- ordered GeSe0.5Te0.5, 2D form, +3% biaxial strain in its plane: rev-vdW-DF2 VBM depth below vacuum 4.86 eV
- InBCO, sheet: DFT (PBEsol) (remark: doubtful) VBM depth below vacuum 7.36 eV
- niobium tungsten rhenium sulfide (NbWReS6), 2D form, +1.2% biaxial strain in its plane: DFT (PBE) VBM depth below vacuum 5.65 eV
- GeSb2Se2Te2, sheet, -1.5% biaxial strain in its plane: DFT (PBEsol) (remark: doubtful) VBM depth below vacuum 5.56 eV